DFT results

With transition-state theory on optB88-vdW//r²SCAN+rVV10, we obtain for trimethylaluminium adsorbed on a full inhibitor layer of acetic acid (bound by AcOH + OH* → C2H3O2* + H2O; 3.4 per nm²) on amorphous SiO<sub>2</sub> surface with an OH density of 4.1 nm⁻² (slab cell with a surface area of 1.45 nm²) (remark: not checked against measurements; one patch of a glass that a learned potential made; the slab has a lower form; with estimated vibrations) a molecular desorption activation energy from the local Arrhenius slope at 250 °C of 1.21 eV, a common logarithm of k<sub>des</sub> in s⁻¹ for the molecularly adsorbed species leaving intact at 150 °C of 4.4, a common logarithm of k<sub>des</sub> in s⁻¹ for the molecularly adsorbed species leaving intact at 250 °C of 7.2 and a common logarithm of k<sub>des</sub> in s⁻¹ for the molecularly adsorbed species leaving intact at 350 °C of 9.0.